crystal	space group	system	functional	remark	result
Ca₂Pt₃Cu	R3̄m	-	optB88-vdW	-	calculated band-gap energy 0.00 eV
CsBF₄	Pnma	Rb incorporated on the Cs sublattice, site fraction 1/4	HSE	-	calculated widest DOS gap near the Fermi level E_F 10.09 eV; calculated electronic gap between occupied and empty levels 10.09 eV
NbMn	Pm3̄m	-	r²SCAN	-	lattice parameter a 3.051 Å; crystal density 8.647 g/cm^3; mean nearest-neighbor separation 2.642 Å; average bond length from Mn to its 8 closest atoms 2.642 Å
Hf3Ti7Ga3Sb3	P-62m	neutral Hf-on-Ga antisite, 32-atom cell	r²SCAN+SOC	-	DOS within ~0.4 eV of E_F 0.770 states/eV per atom
TaAt₄	C2/m	-	HSE06+D3(BJ)	-	calculated widest DOS gap near the Fermi level E_F 0.759 eV; calculated electronic gap between occupied and empty levels 0.759 eV
YAu2Ga2	P4/nmm	(100) surface, 10.6 Å film	optB86b-vdW	doubtful: it includes the strain energy of another functional's geometry	surface energy σ 1.20 J/m2
InGa₄P₄As	R3m	-	HSE	-	calculated band-gap energy 1.77 eV
YScIn₂N₄	P2₁/m	(010) facet, slab thickness = 6.6 Å	GGA-PBEsol	-	electron affinity 3.90 eV
Pt6Ga8Si	R-3	(0001) surface, 10.5 Å film	HSE	-	DOS within ~0.2 eV of E_F 0.183 states/eV per atom
Mo₄S₂SeTe₅	P3m1	P incorporated on the S sublattice (site 2 of 2), site fraction 1/6	PET-MAD-S 1.6 (machine-learned potential)	doubtful: it includes the strain energy of another functional's geometry	energy of substitution 1.03 eV
Ga₂AlAsSe₃	Cm	(010) facet, slab thickness = 7.7 Å	HSE12	doubtful: the cells may differ in a second way, such as a distortion that only some of them made, so their differences needn't come from the stated change	ionization potential (IP) 6.71 eV
Y₂SeSTe	Imm2	-	GGA-PBEsol	-	V/N 30.0 Å³ per atom